Simulation summary

With r2SCAN-L, we obtain for Ag3In2 (P-3m1, No. 164) (remark: doubtful: it includes the strain energy of another functional's geometry) an energy relative to the Fddd phase of -45.42 meV/atom.